First-principles data

## Ag2Zn2Ga (space group P4/mbm)
DFT-r2SCAN results
Ag 4d orbital occupancy per atom: 9.8
mean energy of the filled silver 4d states measured from the Fermi level: -5.39 eV
Zn 3d orbital occupancy per atom: 10
mean energy of the filled zinc 3d states measured from the Fermi level: -7.74 eV
Ga 4s orbital occupancy per atom: 1.5
mean energy of the filled gallium 4s states measured from the Fermi level: -5.52 eV